Calculated properties

Q: What does DFT-r2SCAN give for an O atom (neighbours Zn at 2.01 Å (which has 4 O), Ga at 2.02 Å (3 O), In at 2.21 Å (5 O), In at 2.21 Å (4 O); 2.51 Å from the defect) at an O vacancy (charge 0; the missing O was bonded to 2 In and 1 Ga; nearest metals Ga at 1.4 Å, In at 1.7 Å, In at 2.3 Å, Ga at 3.3 Å and Zn at 3.8 Å) in reduced-density amorphous InGaZnO₄ (ρ = 4.75 g cm⁻³) (remark: not checked against measurements; a learned potential made the glass; with the core hole its sign may differ)?
A: The initial-state O 1s binding-energy shift (relative to its element's mean in the defect-free film) is 0.46 eV and the initial-state O 1s binding-energy shift (relative to the same atom without the defect) is 0.34 eV.